Relaxed structures from a DFT study of the step InMe3 → InMe2* + Me* on Ru(0001), with a quarter layer of O in hcp hollows (2×2)

They can include metastable forms, forms that only their symmetry keeps from distorting, and reference structures, such as a clean host or a free molecule. Many lattices were held, and may come from another functional. Learned potentials proposed many of the starting structures, and made any amorphous part.

A slab (3 C, 9 H, 1 In, 4 O and 64 Ru atoms), relaxed in r2SCAN+rVV10 with the first 32 atoms held:
81
Lattice="10.788 0 0 -5.394 9.3427 0 0 0 21" pbc="T T F"
Ru 0 1.557 4.75
Ru 2.697 1.557 4.75
Ru 5.394 1.557 4.75
Ru 8.091 1.557 4.75
Ru -1.348 3.893 4.75
Ru 1.349 3.893 4.75
Ru 4.046 3.893 4.75
Ru 6.743 3.893 4.75
Ru -2.697 6.229 4.75
Ru 0 6.229 4.75
Ru 2.697 6.229 4.75
Ru 5.394 6.229 4.75
Ru -4.045 8.564 4.75
Ru -1.348 8.564 4.75
Ru 1.349 8.564 4.75
Ru 4.046 8.564 4.75
Ru 1.349 0.779 6.876
Ru 4.045 0.779 6.876
Ru 6.743 0.779 6.876
Ru 9.44 0.779 6.876
Ru 0 3.114 6.876
Ru 2.697 3.114 6.876
Ru 5.394 3.114 6.876
Ru 8.091 3.114 6.876
Ru -1.348 5.45 6.876
Ru 1.349 5.45 6.876
Ru 4.046 5.45 6.876
Ru 6.743 5.45 6.876
Ru -2.697 7.786 6.876
Ru 0 7.786 6.876
Ru 2.697 7.786 6.876
Ru 5.394 7.786 6.876
Ru 2.703 1.531 9.029
Ru 8.094 1.53 9.029
Ru 0.006 1.555 8.967
Ru 5.402 1.553 8.962
Ru -1.321 3.904 9.02
Ru 1.324 3.907 9.026
Ru 4.071 3.9 9.029
Ru 6.72 3.899 9.014
Ru -2.688 6.224 8.968
Ru 0.005 6.198 9.02
Ru 2.702 6.224 8.967
Ru 5.395 6.207 9.012
Ru -4.028 8.575 9.011
Ru -1.365 8.581 9.014
Ru 1.372 8.575 9.029
Ru 4.031 8.572 9.019
Ru 2.696 3.114 11.026
Ru 8.093 3.122 11.02
Ru -0.008 7.779 11.02
Ru 1.44 0.735 11.112
Ru 3.966 0.731 11.117
Ru 6.831 0.726 11.123
Ru 9.359 0.74 11.113
Ru -0.002 3.206 11.122
Ru 5.396 3.205 11.116
Ru -1.261 5.399 11.124
Ru 1.267 5.405 11.122
Ru 4.13 5.391 11.113
Ru 6.671 5.392 11.089
Ru 5.406 7.777 11.071
Ru -2.685 7.876 11.086
Ru 2.69 7.873 11.113
O 0.015 1.556 12.255
O 5.393 1.557 12.255
O 2.705 6.215 12.254
O -2.71 6.237 12.358
C 5.429 7.762 13.23
H 5.429 6.719 13.578
H -4.481 8.327 13.58
H 4.548 8.242 13.669
H 6.102 4.393 14.261
H -2.215 9.02 14.347
In -2.972 6.442 14.482
H -0.788 7.984 14.528
H 7.657 3.795 14.872
C -1.8 8.173 14.897
C 6.906 4.581 14.976
H 6.513 4.578 15.992
H -1.767 8.396 15.963

A slab (3 C, 9 H, 1 In, 4 O and 64 Ru atoms), relaxed in rev-vdW-DF2 with the first 32 atoms held:
81
Lattice="10.788 0 0 -5.394 9.3427 0 0 0 21" pbc="T T F"
Ru 0 1.557 4.75
Ru 2.697 1.557 4.75
Ru 5.394 1.557 4.75
Ru 8.091 1.557 4.75
Ru -1.348 3.893 4.75
Ru 1.349 3.893 4.75
Ru 4.046 3.893 4.75
Ru 6.743 3.893 4.75
Ru -2.697 6.229 4.75
Ru 0 6.229 4.75
Ru 2.697 6.229 4.75
Ru 5.394 6.229 4.75
Ru -4.045 8.564 4.75
Ru -1.348 8.564 4.75
Ru 1.349 8.564 4.75
Ru 4.046 8.564 4.75
Ru 1.349 0.779 6.876
Ru 4.045 0.779 6.876
Ru 6.743 0.779 6.876
Ru 9.44 0.779 6.876
Ru 0 3.114 6.876
Ru 2.697 3.114 6.876
Ru 5.394 3.114 6.876
Ru 8.091 3.114 6.876
Ru -1.348 5.45 6.876
Ru 1.349 5.45 6.876
Ru 4.046 5.45 6.876
Ru 6.743 5.45 6.876
Ru -2.697 7.786 6.876
Ru 0 7.786 6.876
Ru 2.697 7.786 6.876
Ru 5.394 7.786 6.876
Ru 2.702 1.533 9.033
Ru 8.093 1.534 9.034
Ru 0.006 1.556 8.977
Ru 5.401 1.553 8.973
Ru -1.325 3.903 9.025
Ru 1.327 3.906 9.029
Ru 4.068 3.9 9.033
Ru 6.723 3.898 9.02
Ru -2.689 6.224 8.976
Ru 0.003 6.202 9.025
Ru 2.702 6.224 8.977
Ru 5.393 6.21 9.016
Ru -4.031 8.574 9.016
Ru -1.363 8.579 9.019
Ru 1.37 8.574 9.034
Ru 4.033 8.572 9.025
Ru 2.696 3.114 11.042
Ru 8.093 3.122 11.038
Ru -0.007 7.779 11.037
Ru 1.438 0.737 11.125
Ru 3.971 0.735 11.13
Ru 6.827 0.729 11.136
Ru 9.363 0.744 11.126
Ru -0.002 3.202 11.133
Ru 5.394 3.2 11.13
Ru -1.269 5.404 11.138
Ru 1.271 5.408 11.135
Ru 4.126 5.393 11.126
Ru 6.679 5.4 11.101
Ru 5.406 7.778 11.091
Ru -2.686 7.865 11.099
Ru 2.689 7.869 11.126
O 0.015 1.558 12.285
O 5.393 1.557 12.288
O 2.704 6.215 12.285
O -2.71 6.237 12.391
C 5.426 7.763 13.251
H 5.421 6.712 13.598
H -4.471 8.319 13.601
H 4.539 8.257 13.682
H 6.226 4.298 14.188
H -2.054 8.906 14.262
In -2.885 6.363 14.556
H -0.671 7.88 14.753
H 7.7 3.713 15.027
C 6.938 4.506 15.002
C -1.726 8.118 14.956
H 6.416 4.555 15.967
H -1.845 8.446 15.997

A slab (3 C, 9 H, 1 In, 4 O and 64 Ru atoms), relaxed in PBEsol with the first 32 atoms held:
81
Lattice="10.788 0 0 -5.394 9.3427 0 0 0 21" pbc="T T F"
Ru 0 1.557 4.75
Ru 2.697 1.557 4.75
Ru 5.394 1.557 4.75
Ru 8.091 1.557 4.75
Ru -1.348 3.893 4.75
Ru 1.349 3.893 4.75
Ru 4.046 3.893 4.75
Ru 6.743 3.893 4.75
Ru -2.697 6.229 4.75
Ru 0 6.229 4.75
Ru 2.697 6.229 4.75
Ru 5.394 6.229 4.75
Ru -4.045 8.564 4.75
Ru -1.348 8.564 4.75
Ru 1.349 8.564 4.75
Ru 4.046 8.564 4.75
Ru 1.349 0.779 6.876
Ru 4.045 0.779 6.876
Ru 6.743 0.779 6.876
Ru 9.44 0.779 6.876
Ru 0 3.114 6.876
Ru 2.697 3.114 6.876
Ru 5.394 3.114 6.876
Ru 8.091 3.114 6.876
Ru -1.348 5.45 6.876
Ru 1.349 5.45 6.876
Ru 4.046 5.45 6.876
Ru 6.743 5.45 6.876
Ru -2.697 7.786 6.876
Ru 0 7.786 6.876
Ru 2.697 7.786 6.876
Ru 5.394 7.786 6.876
Ru 5.401 1.553 8.949
Ru 2.703 1.53 9.005
Ru 8.094 1.531 9.006
Ru 0.006 1.556 8.953
Ru -1.323 3.905 8.999
Ru 1.325 3.907 9.003
Ru 4.071 3.901 9.006
Ru 6.721 3.9 8.995
Ru -2.689 6.224 8.953
Ru 0.003 6.2 8.999
Ru 2.701 6.225 8.953
Ru 5.395 6.207 8.992
Ru -4.028 8.574 8.992
Ru -1.364 8.58 8.995
Ru 1.372 8.575 9.006
Ru 4.032 8.572 8.999
Ru 2.696 3.115 10.991
Ru 8.093 3.122 10.988
Ru -0.007 7.78 10.988
Ru 5.407 7.778 11.037
Ru 1.438 0.738 11.073
Ru 3.968 0.733 11.078
Ru 6.827 0.729 11.081
Ru 9.361 0.743 11.075
Ru -0.003 3.206 11.081
Ru 5.395 3.204 11.079
Ru -1.271 5.405 11.088
Ru 1.268 5.407 11.082
Ru 4.126 5.393 11.073
Ru 6.678 5.397 11.056
Ru -2.684 7.867 11.055
Ru 2.689 7.871 11.076
O 0.014 1.56 12.203
O 5.393 1.557 12.204
O 2.701 6.214 12.203
O -2.711 6.237 12.325
C 5.449 7.754 13.176
H 5.407 6.694 13.507
H -4.422 8.293 13.5
H 4.594 8.271 13.646
H 6.274 4.235 14.052
H -1.929 8.844 14.103
In -3.081 6.454 14.464
C 6.773 4.617 14.958
C -1.921 8.155 14.965
H -0.884 7.838 15.162
H 7.535 3.894 15.286
H 6.035 4.764 15.761
H -2.33 8.655 15.856
